{"formula": "fluorine-terminated m-HfO2(-111) with a F surface density of 18.3 nm⁻²", "case": "top Hf atom (originally bonded to 6 F; already out on the surface, 6.3 Å from its lattice site) carrying 2 acac (the surface has 2 F fewer), reconstructed surface, 1.31 nm² cell", "xc": "r²SCAN+rVV10", "remark": "the surface has many rebuilt forms, and lower ones may exist; the surface is metastable, as it has a lower form", "Hf Bader charge [e]": 2.81, "total Bader charge of the ligands [e]": -1.10, "distance the Hf atom is displaced outwards [Å]": -0.24, "d_min(Hf–surface) [Å]": 2.13, "number of unbroken bonds between the Hf atom and the surface": 3}